DFT results

At the r²SCAN+rVV10 level, a surface Zn atom (bonded to 4 O; 1.3 Å below the adsorbate-free surface's top heavy atom) beside the adsorbed product of the step OH* + H2O2 → OOH* + H2O on hydroxylated wurtzite ZnO(0001), with 5.6 bridging OH per nm² (coverage 0.92 per nm²) (remark: the slab has an unscreened polarization field; the product may have lower forms) shows a shortest bond length Zn-O of 1.95 Å and a longest bond length Zn-O of 2.09 Å.